{"formula": "Al₂LiSbTe₂", "sg": "I-4m2, #119", "xc": "r2SCAN+rVV10", "net spin moment [μB per atom]": 0.00}
{"formula": "BaGeSiO5", "sg": "P212121", "xc": "HSE06", "net spin moment [μB per atom]": 0.00}